Computed values

With G0W0 from r²SCAN (with r²SCAN's spin-orbit coupling added), we obtain for BiBO3 (bismuth orthoborate) in P2_1/c a calculated direct QP gap (G₀W₀+SOC) of 4.73 eV and a calculated difference between the direct and fundamental band gaps (G0W0+SOC) of 0.11 eV.
Calculations on ZrFeSi in Pnma with r2SCAN meta-GGA yield a ρ_calc of 6.29 g/cm³, an energy above the lowest-energy combination of other phases of -41 meV atom⁻¹, a cohesive energy (E_coh) of 5.71 eV per atom and an electronic DOS g(EF) of 0.25 per eV per atom.
Calculations on Mn4Al3 in C2/m with PBEsol+DMFT at 600 K with a fixed double counting, paramagnetic yield an energy gap from paramagnetic DMFT of 0.0 eV, an instantaneous local moment from dynamical mean-field theory of 3.256 μ_B and a DMFT local moment m_loc on long timescales of 2.93 μ_B.
With r²SCAN+U, we obtain for CuCrO4 (cupric chromate) in Cmcm a shear modulus of 40 GPa and a modulus of elasticity in tension of 104 GPa.